Calculated properties

compound; case; method; remark; segregation energy (mid-film reference, negative values favorable) [eV per Gd]
free-standing slab model of the anatase (I41/amd) TiO2 (101) surface containing 6 cation layers; 2×1 cell, bare, 2 Gd_Ti + 1 V_O per 39 Å² cell, dopants in the second cation layer; LDA on r2SCAN+rVV10 geometries; the same calculation in r2SCAN+rVV10 missed its lab check; -0.193
freestanding ZrO2 membrane with (001) faces and 6 cation layers, derived from the polar oIII polymorph (Pca2_1); polar c axis, 1×2 cell, 2 OH⁻ on the P+ face and 2 H⁺ on the P− face, 2 Gd_Zr + 1 V_O per 53 Å² cell, Gd in the outermost cation layer of the P− face; r2SCAN on r2SCAN+rVV10 geometries; "the same calculation in r2SCAN+rVV10 missed its lab check; includes a lasting rearrangement of the host; the doped film is only metastable with the dopants in the middle; includes a rearrangement of a face with the dopants in the middle"; -0.250
a free-standing (111) film of 6 cation layers cut from polar orthorhombic (Pca21) Hf0.5Zr0.5O2; polar axis c, Hf and Zr in alternate planes, with 1 × (OH⁻ added on the positive face and H⁺ added on the negative face), doped with 2 Gd for Hf and 1 O vacancy per 45 Å² cell, dopants in the outermost cation layer at the polarization's negative face; r2SCAN on r2SCAN+rVV10 geometries; "the same calculation in r2SCAN+rVV10 missed its lab check; includes a lasting rearrangement of the host; the doped film is only metastable with the dopants in the middle"; -0.750
free-standing fluorite (Fm-3m) CeO2(111) slab with 6 cation layers; (1×2) slab cell, clean, 2 Gd-for-Ce substitution and 1 V_O per 102 Å² surface unit cell, dopants in the surface cation plane; one-shot HSE06 on r2SCAN+rVV10 orbitals and geometries; the same calculation in r2SCAN+rVV10 missed its lab check; -0.107